DFT results

[PBEsol] MgZnTiSnO6 in R3: single-crystal elastic constant C33 = 219.7 GPa, single-crystal elastic constant C44 = 44.50 GPa, highest Γ-point phonon frequency of the simulation cell = 665.2 cm-1, enthalpy of mixing ΔH_mix from the R3 end members Zn2TiSnO6 and Mg2TiSnO6 = -9.017 meV/atom, polycrystalline Poisson's ratio ν (Hill average) = 0.326, v_L (polycrystal) = 6.604 km/s
[PBEsol] Cd4Pd2GaAl in P-6m2: single-crystal elastic constant C33 = 168.2 GPa, single-crystal elastic constant C44 = 47.50 GPa, polycrystalline Poisson's ratio ν (Hill average) = 0.302, v_L (polycrystal) = 4.379 km/s, aggregate shear-wave velocity V_S = 2.333 km/s, elastic Debye temperature θ_D = 296.2 K